| compound | space group | method | remark | magnetic moment [μB/atom] |
|---|---|---|---|---|
| Na3SbS4 (sodium thioantimonate) | Pban, no. 50 | r²SCAN | - | 0.0 |
| brownmillerite dicalcium aluminate | - | HSE06 | - | 0.0 |
| NaRhGeO4 | P-6 | r2SCANh | - | 0.0 |
| InCo2Hf2 | Cmmm, no. 65 | r²SCAN | - | 0.0 |
| V5Si3O | P6_3/mcm, no. 193 | PBE | - | 0.0 |
| Mn2Na2OS2 | I4/mmm, no. 139 | r2SCAN+rVV10 | - | 0.0 |
| In2Rh2CaLi | P2_1/m, no. 11 | r²SCAN | - | 0.0 |
| Mn5Na6Te8 | Cm, no. 8 | r²SCAN | the magnetic order is undecided | 0.3 |
| Mo5K2O15 | C2/m, no. 12 | r2SCAN+rVV10 | - | 0.0 |
| Mn3ScCr2O9 | P63cm | r²SCAN | - | 0.7 |
| Cs2NaI | R-3m | PBE | - | 0.0 |
| K2RbAs7 | P1, no. 1 | r2SCAN+rVV10 | - | 0.0 |
| ZnAgF3 | P4/mmm, no. 123 | r2SCAN+U | - | 0.0 |
| TiBaNa2Se4 | Fddd, no. 70 | PBE | - | 0.0 |
| Pt2Lu | Fd-3m, no. 227 | PBE | - | 0.0 |
| CsTl4F5 | I-4 | HSE06 | - | 0.0 |
| Cs6Cu3Cl10 | Fmmm | r2SCAN+rVV10 | the magnetic order is undecided | 0.1 |
| Ba3SbBr3 | Pm-3m, no. 221 | r2SCAN+rVV10 | - | 0.0 |
| SnTi6Sb | Pm-3, no. 200 | PBE | - | 0.0 |
| HoAu2 | Imma | PBE | 4f moments left out | 0.0 |
| vanadium aluminum carbide MAX phase | P6_3/mmc, no. 194 | r²SCAN | - | 0.0 |
| Co2CaSb2 | I4/mmm, no. 139 | r²SCAN | - | 0.4 |
| Pa4CoEr2O14 | C2/m, no. 12 | r2SCAN+U | 4f moments left out | 0.0 |
| Bi2Si3O9 | R3, no. 146 | PBE | - | 0.0 |